Simulation summary

Within LAK with a full core hole on r2SCAN geometries, an O atom (neighbours In at 2.07 Å (which has 5 O), In at 2.13 Å (6 O), In at 2.24 Å (6 O), In at 2.29 Å (5 O)) in amorphous InGaZnO_x (In/Ga/Zn molar ratio 2/1/1) (no defects, quench #5, broadening = 1 eV, energy calibrated to expt. ZnO peak) (remark: not checked against measurements; a learned potential made the glass) is found to have a σ_peak (O K-edge absorption, 1st of 2 peaks) of 1.04 Mb and a peak absorption cross section at the oxygen K edge (2nd peak out of 2) of 0.78 Mb.
Within r2SCAN molecular dynamics, one impact of a neutral 50 eV Xe atom on fluorinated m-HfO2(-111) slab with F coverage of 18.3 nm⁻² (normal incidence aimed 1.14 Å from F and 1.30 Å from Hf, these being 1.0 Å above and 0.5 Å below the top respectively, slab at 0 K) (remark: not checked against measurements; one trajectory, not a mean) is found to have a kinetic energy of the scattered Xe of 3.15 eV, a final-to-initial energy ratio of scattered Xe of 6.3 %, an off-normal exit angle of the reflected Xe projectile of 6 ° and an angle between the incident and final velocities of the scattered Xe of 174 °.
the aqueous conversion of [Ni(C6H18N4)(H2O)2]²⁺ (octahedral, triplet, ligand bound by 4 amine N) to [Ni(C6H18N4)]²⁺ (square planar, singlet, ligand bound by 4 amine N) (balanced by liquid water; ligand, in any protonation state: triethylenetetramine) was studied in ωB97M-V/SMD//B3LYP-D4 with 12 explicit outer waters and a learned potential's vibrations (remark: not checked against measurements; unsure by about 10 kJ/mol), where its standard-state Gibbs free energy change (25 °C) equals 63.0 kJ/mol.
Within PBEsol, Al migration by the interstitial mechanism in MgO (Fm-3m) (path: the lowest for long-range travel, charge +1) (remark: not checked against measurements) is found to have an activation energy for migration of 1.47 eV, a migration volume (positive if pressure raises the barrier) of 3.1 Å³, a rate of change of the diffusion barrier with equibiaxial tensile strain in the (001) plane, lowest value over orientations of -212 meV/%, a strain derivative of the migration barrier for biaxial strain in the (001) plane (tensile positive), maximum over orientations of 43 meV/%, a (∂E_m/∂ε)_min over orientations, uniaxial stress along [110], tension positive of -171 meV/% and a highest change in migration barrier per unit tensile strain over all orientations, uniaxial stress along [110] of 42 meV/%.
An H atom (of a hydroxyl; nearest O at 0.976 and 2.04 Å; its O has Zn at 1.94 Å (which has 4 O), In at 2.14 Å (5 O)) at interstitial H (charge -1; as a hydroxyl; nearest metals Zn at 2.3 Å, In at 2.5 Å, Ga at 2.8 Å, In at 3.0 Å and Zn at 3.2 Å) in amorphous InGaZnO_x (In/Ga/Zn molar ratio 5/1/6) was studied in LAK on r2SCAN geometries (remark: such values missed their lab check, which had only other elements; a learned potential made the glass; it may ionize in a larger cell; metals trap two of the electrons, and in HSE06 such forms are almost never as stable as charge +1; includes a lasting rearrangement of the glass), where its C_Q (e²qQ/h) of ²H equals 0.263 MHz and its EFG asymmetry parameter η equals 0.08.
A Mn interstitial defect in Ta5N6 (P63/mcm) was studied in PBEsol on r2SCAN geometries (remark: not checked against measurements; a structure wasn't relaxed in its final electronic state; the lone guest isn't fully relaxed), where its solution energy of Mn relative to bulk Mn equals 2.09 eV.
A Zn atom (bonded to 4 O; 2.73 Å from the defect) at interstitial H (charge -1; as H on metal; nearest metals Zn at 1.6 Å, Zn at 2.2 Å, Zn at 2.7 Å, In at 2.8 Å and Zn at 3.0 Å) in amorphous In-Zn-O with In:Zn = 2:1 was studied in HSE06 on r2SCAN geometries (remark: such values missed their lab check; a learned potential made the glass; usually not the lowest form at this charge; includes a lasting rearrangement of the glass), where its C_Q(⁶⁷Zn) equals 22.1 MHz.
Within ωB97M-V//ωB97X-D3(BJ), the homogeneous gas reaction in which In(C2H5)(CH3)2 and Zn(C2H5)2 swap ligands to yield In(C2H5)2(CH3) and Zn(C2H5)(CH3) (remark: not checked against measurements) is found to have a reaction enthalpy ΔH_r (298 K) of -5.0 kJ/mol, a ΔG_rxn (100 °C, 1 bar) of -2.0 kJ/mol, a ΔG_rxn (200 °C, 1 bar) of -1.2 kJ/mol, a ΔG_rxn (300 °C, 1 bar) of -0.4 kJ/mol and a ΔG_rxn (400 °C, 1 bar) of 0.3 kJ/mol.